DFT results

TiMnFeSn (space group F-43m) by DFT-r2SCAN → unscreened plasma frequency 3.01 eV, root mean square (RMS) electron velocity on the Fermi surface 3.46 ×10⁵ m/s, resistivity–mean free path product (ρλ) 21.9 ×10⁻¹⁶ Ω m², degree of spin polarization of the current 70 %
Mg3In2Ga (space group Cmmm) by DFT-r2SCAN → unscreened plasma frequency 8.88 eV, root mean square (RMS) electron velocity on the Fermi surface 13.4 ×10⁵ m/s, resistivity–mean free path product (ρλ) 8.76 ×10⁻¹⁶ Ω m², smallest principal plasma frequency 8.21 eV, maximum plasma energy ħω_p 9.20 eV, electrical resistivity times electron mean free path (ρ·λ) for transport along the best axis 8.23 ×10⁻¹⁶ Ω m²
Y4Ca2Sb3N2 (space group I4/mmm) by r2SCAN+rVV10 → unscreened plasma frequency 1.81 eV, root mean square (RMS) electron velocity on the Fermi surface 3.57 ×10⁵ m/s, resistivity–mean free path product (ρλ) 57.1 ×10⁻¹⁶ Ω m², smallest principal plasma frequency 0.30 eV, maximum plasma energy ħω_p 2.20 eV, electrical resistivity times electron mean free path (ρ·λ) for transport along the best axis 38.4 ×10⁻¹⁶ Ω m²
Zn4Au3CuLa2 (space group P-4m2) by DFT-r2SCAN → unscreened plasma frequency 4.52 eV, root mean square (RMS) electron velocity on the Fermi surface 4.55 ×10⁵ m/s, resistivity–mean free path product (ρλ) 12.1 ×10⁻¹⁶ Ω m², smallest principal plasma frequency 3.57 eV, maximum plasma energy ħω_p 4.92 eV, electrical resistivity times electron mean free path (ρ·λ) for transport along the best axis 9.99 ×10⁻¹⁶ Ω m²
Pd5BaAs2 (space group Immm) by DFT-r2SCAN → unscreened plasma frequency 3.15 eV, root mean square (RMS) electron velocity on the Fermi surface 3.23 ×10⁵ m/s, resistivity–mean free path product (ρλ) 17.9 ×10⁻¹⁶ Ω m², smallest principal plasma frequency 2.59 eV, maximum plasma energy ħω_p 3.58 eV, electrical resistivity times electron mean free path (ρ·λ) for transport along the best axis 15.0 ×10⁻¹⁶ Ω m²
ZnEuPH (space group P63mc) by DFT-r2SCAN → unscreened plasma frequency 1.03 eV, root mean square (RMS) electron velocity on the Fermi surface 2.09 ×10⁵ m/s, resistivity–mean free path product (ρλ) 117 ×10⁻¹⁶ Ω m², smallest principal plasma frequency 1.02 eV, maximum plasma energy ħω_p 1.04 eV, electrical resistivity times electron mean free path (ρ·λ) for transport along the best axis 113 ×10⁻¹⁶ Ω m²
Ga3In4AgSr2 (space group P-4m2) by DFT-r2SCAN → unscreened plasma frequency 4.21 eV, root mean square (RMS) electron velocity on the Fermi surface 7.62 ×10⁵ m/s, resistivity–mean free path product (ρλ) 22.6 ×10⁻¹⁶ Ω m², smallest principal plasma frequency 2.40 eV, maximum plasma energy ħω_p 4.87 eV, electrical resistivity times electron mean free path (ρ·λ) for transport along the best axis 17.4 ×10⁻¹⁶ Ω m²
Cu3Tl2Br8 (space group C2/m) by r2SCAN+U+rVV10 → unscreened plasma frequency 1.68 eV, root mean square (RMS) electron velocity on the Fermi surface 2.91 ×10⁵ m/s, resistivity–mean free path product (ρλ) 53.3 ×10⁻¹⁶ Ω m², smallest principal plasma frequency 1.12 eV, maximum plasma energy ħω_p 2.09 eV, electrical resistivity times electron mean free path (ρ·λ) for transport along the best axis 35.5 ×10⁻¹⁶ Ω m²
In4ZnCa (space group Cmcm) by DFT-r2SCAN → unscreened plasma frequency 5.22 eV, root mean square (RMS) electron velocity on the Fermi surface 8.22 ×10⁵ m/s, resistivity–mean free path product (ρλ) 16.1 ×10⁻¹⁶ Ω m², smallest principal plasma frequency 4.98 eV, maximum plasma energy ħω_p 5.61 eV, electrical resistivity times electron mean free path (ρ·λ) for transport along the best axis 14.8 ×10⁻¹⁶ Ω m²
GaNi3Ca3 (space group Cmcm) by DFT-r2SCAN → unscreened plasma frequency 3.20 eV, root mean square (RMS) electron velocity on the Fermi surface 3.91 ×10⁵ m/s, resistivity–mean free path product (ρλ) 20.1 ×10⁻¹⁶ Ω m², smallest principal plasma frequency 2.15 eV, maximum plasma energy ħω_p 4.18 eV, electrical resistivity times electron mean free path (ρ·λ) for transport along the best axis 13.2 ×10⁻¹⁶ Ω m²
AlMo3V4 (space group P4/mmm) by DFT-r2SCAN → unscreened plasma frequency 4.02 eV, root mean square (RMS) electron velocity on the Fermi surface 4.05 ×10⁵ m/s, resistivity–mean free path product (ρλ) 13.3 ×10⁻¹⁶ Ω m², smallest principal plasma frequency 3.56 eV, maximum plasma energy ħω_p 4.81 eV, electrical resistivity times electron mean free path (ρ·λ) for transport along the best axis 10.1 ×10⁻¹⁶ Ω m²
Bi2Mg5 (space group C2/c) by r2SCAN+rVV10 → unscreened plasma frequency 3.56 eV, root mean square (RMS) electron velocity on the Fermi surface 5.41 ×10⁵ m/s, resistivity–mean free path product (ρλ) 23.0 ×10⁻¹⁶ Ω m², smallest principal plasma frequency 2.47 eV, maximum plasma energy ħω_p 4.00 eV, electrical resistivity times electron mean free path (ρ·λ) for transport along the best axis 18.9 ×10⁻¹⁶ Ω m²